Computed values

* zinc blende gallium arsenide (F-43m), interstitial Ta atom (Ta(i)), most stable geometry for each charge state: DD-r2SCAN transition level above valence band (+1/0) 1.26 eV, pressure coefficient of the transition level's height above the valence band (+1/0) -9 meV/GPa, pressure coefficient of the transition level's depth below the conduction band (+1/0) 123 meV/GPa
* α-alumina, complex of substitutional C on the O site and an interstitial H atom (C(O)–H(i)), total magnetic moment 1 μB for q = 0 and 0 μB for q = -1: DFT-r2SCAN (remark: this method missed its lab check) transition level above valence band (0/-1) 2.94 eV, transition level below conduction band (0/-1) 4.21 eV
* monoclinic hafnium oxide (P21/c), complex of substitutional Sn on the Hf site and substitutional Ta on the Hf site (SnHf–TaHf), most stable geometry for each charge state: DFT-r2SCAN (remark: its two charges lie on unlike sites or axes; not checked against measurements) transition level above valence band (+1/-1) 3.56 eV, pressure coefficient of the transition level's height above the valence band (+1/-1) 45 meV/GPa, pressure coefficient of the transition level's depth below the conduction band (+1/-1) -40 meV/GPa
* anosovite-type tantalum(V) nitride, substitutional Re on the Ta site (ReTa), Wyckoff position 8f, coordinated by 6 N at 2.09 Å on average: G₀W₀@r2SCAN + r2SCAN relaxation energies (remark: spin-orbit coupling matters here, and is left out; less sure for a partly filled d or f shell; not converged with the cell's size; not checked against measurements) transition level above valence band (+2/+1) 1.25 eV
* diamond cubic silicon, complex of Au at a substitutional site and Ga at a substitutional site (AuSi–GaSi), total magnetic moment 1 μB for q = +1 and 2 μB for q = 0: HISS (remark: the spin is unsure; this method missed its lab check) transition level above valence band (+1/0) 0.24 eV, transition level below conduction band (+1/0) 1.18 eV
* added Mn atom in a-Si2N2O, cell average, taking the minimum-energy configuration from each cell: PBEsol on r2SCAN geometries (remark: not checked against measurements; a learned potential made the glass; the guest binds to a flaw of the glass in some cells; this method may prefer other sites) transition level above valence band (+1/0) 1.20 eV
* rutile GeO2 (P42/mnm), interstitial Pt: r2SCAN with HSE06 band edges (remark: a lower state may be missing; spin-orbit coupling matters here, and is left out; less sure for a partly filled d or f shell; an unsure finite-size correction; a charge may not be stable; the host's gap may be too narrow) transition level above valence band (+4/+3) 1.56 eV, transition level below conduction band (+4/+3) 2.20 eV, transition level above valence band (+3/+2) 1.71 eV, transition level below conduction band (+3/+2) 2.05 eV
* Ru interstitial in amorphous SiBCN with an H content of 8%, cell average, taking the minimum-energy configuration from each cell: PBEsol on r2SCAN geometries (remark: not checked against measurements; the glass is a bond-switching model; the guest binds to a flaw of the glass in some cells; charge or spin leaves the guest in some cells) transition level above valence band (+1/0) 0.51 eV